When BAs (F-43m) with S on 1.56% of the As sites (5.7×10²⁰ cm⁻³) (periodic array of neutral dopants, at the undoped r2SCAN lattice, no spin-orbit coupling) is calculated with r²SCAN (remark: not checked against measurements), the Fermi level above the conduction band edge (undoped host with as many electrons in rigid bands) is 0.199 eV and the density of states at the Fermi level (undoped host with as many electrons in rigid bands) is 4.6e+21 per eV per cm³.